Simulation summary

formula & symmetry & case & theory & volume [Å³/atom] \\
\hline
Al2 Cu1 Ru1 & P4/mmm, No. 123 & -1% biaxial strain in the (100) plane & DFT-PBEsol & 13.0 \\